First-principles data

With r²SCAN, we obtain for FrNp₂O₇ in P2/m, no. 10 a minimum neptunium–oxygen bond distance d_min of 1.80 Å and a minimum francium–oxygen bond distance d_min of 3.20 Å.
With r2SCAN+rVV10, we obtain for Tl₃AtF₂ in P2₁/m, no. 11 a minimum thallium–fluorine bond distance d_min of 2.45 Å and a minimum thallium–astatine bond distance d_min of 3.51 Å.
With r²SCAN, we obtain for AgInGaBi in F4̄3m, no. 216 a minimum silver–bismuth bond distance d_min of 3.14 Å, a minimum silver–indium bond distance d_min of 3.14 Å and a minimum indium–gallium bond distance d_min of 3.14 Å.
With r²SCAN, we obtain for RbPdRu₂O₈ in C2/m, no. 12 a minimum ruthenium–oxygen bond distance d_min of 1.72 Å, a minimum palladium–oxygen bond distance d_min of 2.00 Å and a minimum rubidium–oxygen bond distance d_min of 2.93 Å.
With r²SCAN, we obtain for Ca₂IrInC in P4/mmm, no. 123 a minimum iridium–carbon bond distance d_min of 1.94 Å, a minimum calcium–carbon bond distance d_min of 2.57 Å and a minimum calcium–indium bond distance d_min of 3.22 Å.
Calculations on Sc2Pt9Sb in P4/mmm with r²SCAN yield a minimum scandium–platinum bond distance d_min of 2.79 Å, a d_NN(Pt–Pt) of 2.81 Å and a minimum platinum–antimony bond distance d_min of 2.82 Å.
Calculations on Sr₅Cu₂In in I4/mcm, no. 140 with r²SCAN yield a d_NN(Cu–Cu) of 2.44 Å, a minimum strontium–copper bond distance d_min of 3.26 Å and a minimum strontium–indium bond distance d_min of 3.56 Å.
With r²SCAN, we obtain for Y₄Ga₅Si₂ in P2/m, no. 10 a d_NN(Si–Si) of 2.32 Å, a minimum gallium–silicon bond distance d_min of 2.44 Å, a d_NN(Ga–Ga) of 2.57 Å, a minimum yttrium–silicon bond distance d_min of 2.98 Å and a minimum yttrium–gallium bond distance d_min of 3.00 Å.
Calculations on RhPt3Sn2 in Pmc21 with r²SCAN yield a minimum rhodium–tin bond distance d_min of 2.65 Å and a minimum platinum–tin bond distance d_min of 2.66 Å.
Calculations on BiTi2Se6 in C2/m with r2SCAN+rVV10 yield a minimum titanium–selenium bond distance d_min of 2.56 Å and a minimum bismuth–selenium bond distance d_min of 2.85 Å.
Calculations on LiAcPt₂In in I4̄m2, no. 119 with r²SCAN yield a minimum lithium–platinum bond distance d_min of 2.74 Å, a minimum platinum–indium bond distance d_min of 2.74 Å and a minimum actinium–platinum bond distance d_min of 3.23 Å.
Calculations on Sc2Au8Ga in Immm with r²SCAN yield a minimum gold–gallium bond distance d_min of 2.51 Å, a d_NN(Au–Au) of 2.83 Å and a minimum scandium–gold bond distance d_min of 2.86 Å.